Computed values

## gas-phase electron-impact dissociative ionization e + TeCl₂ → TeCl⁺ + Cl + 2e
ωB97M-V//ωB97X-D3(BJ) results
remark: not checked against measurements
thermodynamic threshold (T = 0 K): 11.40 eV

## the gas-phase dissociative ionization e⁻ + IF7 → IF6⁺ + F + 2 e⁻
ωB97M-V//ωB97X-D3(BJ) results
remark: not checked against measurements
thermodynamic threshold (T = 0 K): 11.95 eV